When the reaction Mo((CH3)3CN)(N(CH3)2)* → Mo(N(CH3)2)* + (CH3)3CN* on Si-terminated Mo3Si(110) is calculated with RPBE//rev-vdW-DF2 (remark: this method puts whole depositions too far uphill), the reaction energy relative to isolated adsorbed species, without coadsorbate interactions is 0.40 eV.
When the reaction TiI2* + H* → TiI* + HI* on Si-terminated TiSi(210) (axes b < c < a) is calculated with RPBE//rev-vdW-DF2 (remark: this method puts whole depositions too far uphill), the reaction energy relative to isolated adsorbed species, without coadsorbate interactions is 1.93 eV.
We ran ωB97M-V//r2SCAN+rVV10 on the reaction O-H* + Ru(EtCp)(dmpd) → O-Ru(dmpd)* + EtCpH (Ru(EtCp)(dmpd) = (2,4-dimethylpentadienyl)(ethylcyclopentadienyl)ruthenium) on a-Al2O3 with a surface OH coverage of 7.2 per nm² (1.11 nm² cell) (remark: not checked against measurements; one patch of a glass that a learned potential made; the slab has a lower form) and found that its E(adsorbed products) − E(separated reactants) is 0.59 eV, its overall energy change of reaction from isolated reactants to isolated products is 1.78 eV and its energy required to desorb the gaseous product is 1.19 eV.
We ran r2SCAN+rVV10//rev-vdW-DF2 on dissociation of adsorbed C2H6 into 2 adsorbed CH3 on the Al/Ir-terminated IrAl(110) surface (remark: not checked against measurements) and found that its reaction energy relative to isolated adsorbed species, without coadsorbate interactions is 0.29 eV.
When the surface reaction PH(ads) → H(ads) + P(ads) on Co(0001) is calculated with RPBE//rev-vdW-DF2 (remark: not checked against measurements), the reaction energy relative to isolated adsorbed species, without coadsorbate interactions is -0.48 eV.
We ran RPBE//rev-vdW-DF2 on the reaction TiCpCl2* + AlH(CH3)2Cl* → Ti(CH3)CpCl2* + AlH(CH3)Cl* on Al-terminated Al3Ti(110) (remark: this method puts whole depositions too far uphill) and found that its reaction energy relative to isolated adsorbed species, without coadsorbate interactions is 0.74 eV.
When the dissociation step CH2NC(ad) → CH2(ad) + CN(ad) on β-Mo2N(001) with mixed Mo/N termination is calculated with r2SCAN+rVV10//rev-vdW-DF2 (remark: not checked against measurements; the program warned about an electronic state), the reaction energy relative to isolated adsorbed species, without coadsorbate interactions is -0.42 eV.
We ran optB88-vdW//r2SCAN+rVV10 on the reaction O-H* + RuCp2 → O-Ru(C5H5)* + CpH (RuCp2 = bis(cyclopentadienyl)ruthenium) on a-HfO2 with a surface OH coverage of 6.7 per nm² (1.19 nm² cell) (remark: not checked against measurements; one patch of a glass that a learned potential made) and found that its E(adsorbed products) − E(separated reactants) is 0.10 eV, its overall energy change of reaction from isolated reactants to isolated products is 1.42 eV, its overall reaction energy, separated reactants to separated products (annealed surface) is 1.06 eV and its energy required to desorb the gaseous product is 1.31 eV.